Calculated properties

Compound & Space group & Functional & Remark & Result \\
\hline
monoclinic IrV$_{2}$O$_{5}$ & Pm & r2SCAN+U & the magnetic order is undecided & max. atomic moment 0.88 μB; net magnetization 0.06 T; magnitude of the spin polarisation of the Fermi-level density of states 5 %; energy advantage of parallel spin alignment over the best alternative arrangement -1 meV per magnetic atom \\
monoclinic ZnFeAl$_{2}$Te$_{6}$ & P2 & r2SCAN+rVV10 & - & max. atomic moment 3.15 μB; net magnetization 0.01 T; magnitude of the spin polarisation of the Fermi-level density of states 3 %; energy advantage of parallel spin alignment over the best alternative arrangement -62 meV per magnetic atom \\
triclinic Mn$_{2}$MoO$_{6}$ & P$\bar{1}$ & r2SCAN+U & - & max. atomic moment 4.08 μB; net magnetization 0.18 T; energy advantage of parallel spin alignment over the best alternative arrangement -12 meV per magnetic atom \\
orthorhombic V$_{2}$CuSn & Imm2 & r²SCAN & - & max. atomic moment 1.83 μB; net magnetization 0.02 T; magnitude of the spin polarisation of the Fermi-level density of states 17 % \\
orthorhombic BaMnSc$_{2}$S$_{5}$ & Pnnm & r²SCAN & - & max. atomic moment 4.17 μB; net magnetization 0.00 T; energy advantage of parallel spin alignment over the best alternative arrangement -49 meV per magnetic atom \\
tetragonal Mn$_{2}$Ti$_{3}$N$_{5}$ & I4/mmm & r²SCAN & - & max. atomic moment 3.33 μB; net magnetization 0.00 T; magnitude of the spin polarisation of the Fermi-level density of states 0.00 %; energy advantage of parallel spin alignment over the best alternative arrangement -58.7 meV per magnetic atom \\
monoclinic SrLaFeTaO$_{6}$ & Pc & r2SCAN+U & - & max. atomic moment 3.45 μB; net magnetization 0.00 T; energy advantage of parallel spin alignment over the best alternative arrangement -5 meV per magnetic atom \\
orthorhombic Nb$_{2}$VS$_{4}$ & Pnnm & r²SCAN & - & max. atomic moment 2.11 μB; net magnetization 0.00 T; magnitude of the spin polarisation of the Fermi-level density of states 0.00 %; energy advantage of parallel spin alignment over the best alternative arrangement -134 meV per magnetic atom \\
orthorhombic CuFeTeO$_{5}$F & Pna2$_{1}$ & r2SCAN+U & - & max. atomic moment 3.97 μB; net magnetization 0.00 T; energy advantage of parallel spin alignment over the best alternative arrangement -37 meV per magnetic atom \\
V2Mn2C3 & R-3m & PBEsol & - & max. atomic moment 1.19 μB; net magnetization 0.00 T; magnitude of the spin polarisation of the Fermi-level density of states 0.00 %; energy advantage of parallel spin alignment over the best alternative arrangement -8 meV per magnetic atom \\
tetragonal Au$_{5}$VO$_{4}$ & I$\bar{4}$m2 & r2SCAN+U & - & max. atomic moment 1.33 μB; net magnetization 0.13 T; magnitude of the spin polarisation of the Fermi-level density of states 68 %; energy advantage of parallel spin alignment over the best alternative arrangement 7 meV per magnetic atom \\
hexagonal tricobalt nitride & - & r²SCAN & - & max. atomic moment 1.35 μB; net magnetization 0.00 T; magnitude of the spin polarisation of the Fermi-level density of states 0.00 %; energy advantage of parallel spin alignment over the best alternative arrangement -21 meV per magnetic atom \\
orthorhombic CaAgCoF$_{6}$ & P2$_{1}$2$_{1}$2$_{1}$ & r2SCAN+U & - & max. atomic moment 3.12 μB; net magnetization 0.00 T; energy advantage of parallel spin alignment over the best alternative arrangement -1 meV per magnetic atom \\
triclinic Ag$_{5}$TiS$_{4}$ & P$\bar{1}$ & r2SCAN+rVV10 & the magnetic order is undecided & max. atomic moment 0.12 μB; net magnetization 0.01 T; magnitude of the spin polarisation of the Fermi-level density of states 6 %; energy advantage of parallel spin alignment over the best alternative arrangement 0.0 meV per magnetic atom \\
trigonal Fe$_{2}$TiS$_{4}$ & P$\bar{3}$m1 & r²SCAN & the magnetic order is undecided & max. atomic moment 3.21 μB; net magnetization 0.00 T; magnitude of the spin polarisation of the Fermi-level density of states 0.00 %; energy advantage of parallel spin alignment over the best alternative arrangement -323 meV per magnetic atom \\
Co4PdZn5 & P21 & PBEsol & - & max. atomic moment 1.33 μB; net magnetization 0.45 T; magnitude of the spin polarisation of the Fermi-level density of states 10 %; energy advantage of parallel spin alignment over the best alternative arrangement 24 meV per magnetic atom \\